Calculated properties

r2SCAN ΔSCF on HSE06 geometries gives a Si atom (bonded to 1 O at 1.61 Å, 1 H at 1.67 Å and 2 Si at 2.36 to 2.46 Å; bonded to the added H; 0.1 Å into the Si from the interface) at interstitial H (charge +1; 0.2 Å into the Si from the interface) in a stack of atomistic model 2 of SiO2 on the (001) surface of silicon (remark: atoms' shifts narrowly missed their lab check; one small model of the interface; includes a wider rearrangement of the stack; atoms move off their sites; the frozen core made Si's shifts 12% too large in test molecules) a core-level Si 2p binding-energy shift (relative to the mean line inside the Si without the defect) of 2.40 eV.